Calculated properties

We ran r2SCAN with HSE06 band edges on a P dopant on a Ti site in rhombohedral Pb$_{2}$ZrTiO$_{6}$ (space group R3m, rhombohedral) (in the growth that favours it most, with chemical potentials relative to the elements of -3.52 eV for P and -5.26 eV for Ti) (remark: not checked against measurements) and found that its defect formation energy at the valence band maximum (q = +1) is 1.21 eV, its defect formation energy at the valence band maximum (q = 0) is 4.26 eV, its defect formation energy at the valence band maximum (q = -1) is 6.94 eV and its defect formation enthalpy with the Fermi energy at midgap is 3.15 eV.